At the DFT-r2SCAN level, TiVBi (I4/mmm) (remark: The state that began with all its spins parallel has lost its moments, and lies 58 meV per spin above this order in r2SCAN+rVV10, which is far more than parallel spins do in the model. So its spins don't follow the model, and none of these values can be relied on) shows an average spin moment per V atom including induced moments of 2.97 Bohr magnetons.

At the r2SCAN+SOC level, Ba2Mn3Sb2O2 (I4/mmm) shows an orbital contribution to the Sb magnetic moment with spins oriented along the c axis of 0.000 Bohr magnetons and a Sb orbital magnetic moment (spin quantization axis along a) of -0.004 Bohr magnetons.

According to DFT-r2SCAN, the 193Ir Mössbauer spectrum of Ca3Ir (Pnma) has a quadrupole splitting (QS) at the Ir site of 1.36 mm/s, an electric field gradient Vzz at Ir of 8.79 ×10²¹ V/m² and a ηQ(Ir) of 0.08.

At the r2SCAN+rVV10 level, BaAu2GeSe2S2 (C2) shows an electric field gradient Vzz at Au of -42.6 ×10²¹ V/m² and a ηQ(Au) of 0.06.

At the DFT-r2SCAN level, Sr5Au2In (I4/mcm) shows an electric field gradient Vzz at Au of -13.5 ×10²¹ V/m², a ηQ(Au) of 0.70, an Au NQCC (absolute value) of 178 MHz and a highest-frequency Au NQR line of 95.9 MHz.

According to DFT-r2SCAN, amorphous AsSe (atomic ratio As:Se = 13:87) (remark: a learned potential made the glass) has a static relative permittivity εr of 10.485.

At the DFT-r2SCAN level, the 193Ir Mössbauer spectrum of Ti2IrB2 (P4/mbm) shows a quadrupole splitting (QS) at the Ir site of 3.30 mm/s, an electric field gradient Vzz at Ir of 21.4 ×10²¹ V/m² and a ηQ(Ir) of 0.00.

According to r2SCAN+rVV10, HgCdSnSe4 (I-4) has an electric field gradient Vzz at Hg of 2.54 ×10²¹ V/m², a ηQ(Hg) of 0.00, a Hg NQCC (absolute value) of 23.7 MHz and a highest-frequency Hg NQR line of 11.9 MHz.

According to r2SCAN with HSE06 band edges, Gd on Y's site in YCuSe2 (P2/m) (site 1a at 0 0 0, in the growth that favours it most) has a ΔHf (EF = E_VBM + Eg/2) of 0.03 eV.

According to DFT-r2SCAN, MnCrVO4 (Imma) has a TCW of -201 K.

At the DFT-r2SCAN level, the 193Ir Mössbauer spectrum of ScRuIrSi2 (I-4m2) shows a quadrupole splitting (QS) at the Ir site of 2.20 mm/s, an electric field gradient Vzz at Ir of 14.3 ×10²¹ V/m² and a ηQ(Ir) of 0.00.

At the DFT-r2SCAN level, La6CuGa (I4/mmm) shows a Ga NQCC (absolute value) of 4.66 MHz and a highest-frequency Ga NQR line of 2.53 MHz.